Simulation summary

Crystal & Theory & d(C–N) at the transition state for the bond being cleaved [angstrom] & TS imaginary mode frequency with a frozen slab (absolute value) [cm-1] & net Bader charge of the adsorbate at the transition state [e] & ΔE$_{ZPE}$‡ for the forward reaction [eV] \\
\hline
CNH$_2$* → NH$_2$* + C* on Co/Si-terminated CoSi$_2$(110) & rev-vdW-DF2 & 1.91 & 346 & -2.04 & -0.07 \\
the reaction CH2N* → CH2* + N* on Ni/Si-terminated NiSi(010) (axes b < a < c) & rev-vdW-DF2 & 2.27 & 334 & -2.27 & -0.12 \\